- Hf3Fe2Ni (P4/mmm, No. 123): PET-OMat-S (machine-learned potential) mean atomic volume 16 Å³/atom
- RbAuClF2 (C2/m, No. 12): GGA-PBEsol mean atomic volume 24 Å³/atom
- CdZn5S4Se2 (P3m1, No. 156): r2SCAN meta-GGA mean atomic volume 22 Å³/atom
- Sr2MgSb2 (Cmc2_1, No. 36): r2SCAN meta-GGA mean atomic volume 34 Å³/atom
- Ta2Nb3CN4 (P-6m2, No. 187): r2SCAN meta-GGA mean atomic volume 11 Å³/atom
- NbCoGa2 (P4/mmm, No. 123): HSE12s (remark: doubtful) mean atomic volume 15 Å³/atom
- Ba2SrZn (P4/mmm, No. 123): GGA-PBEsol mean atomic volume 43 Å³/atom
- CdHgBe4S6 (P3m1): GGA-PBEsol mean atomic volume 17 Å³/atom
- Ta6CN2 (P-31m, No. 162): GGA-PBEsol mean atomic volume 13 Å³/atom
- BaSr4O5 (C2/m): rigid-ion Morse (force field) mean atomic volume 18 Å³/atom
- BaLaAgS2Se (Cmcm): r2SCAN meta-GGA mean atomic volume 28 Å³/atom
- Cs2KPdCl5F (Cm, No. 8): r2SCAN meta-GGA mean atomic volume 29 Å³/atom